Calculated properties

Task: estimate the PBEsol+DMFT at 600 K, paramagnetic result for AlFeO$_{3}$PSr$_{2}$ (No. 129) (double counting: following, kelvin: 600).
Answer: energy gap from paramagnetic DMFT 0.0 eV, mass enhancement m*/m from DFT+DMFT 1.88, Sommerfeld constant per formula unit calculated within DMFT 7.8 mJ/(mol K²), largest persistent on-site moment along one axis in the paramagnetic DMFT solution 0.68 Bohr magnetons and largest equal-time local moment ⟨m_z²⟩^(1/2) from dynamical mean-field theory (DMFT) 1.94 Bohr magnetons

Task: estimate the r²SCAN+DMFT at 600 K, paramagnetic result for Ba$_{3}$O$_{7}$Ru$_{2}$ (No. 139) (double counting: following, kelvin: 600).
Answer: energy gap from paramagnetic DMFT 0.0 eV

When Bi2Fe4O9 (Pbam) is measured, the band gap is 2.1 eV (approximate value).
Q: What does PBEsol+DMFT at 600 K, paramagnetic give for mullite-type Bi$_{2}$Fe$_{4}$O$_{9}$ (double counting: following, kelvin: 600)?
A: The energy gap from paramagnetic DMFT is 2.8 eV, the largest persistent on-site moment along one axis in the paramagnetic DMFT solution is 4.71 Bohr magnetons and the largest equal-time local moment ⟨m_z²⟩^(1/2) from dynamical mean-field theory (DMFT) is 4.74 Bohr magnetons.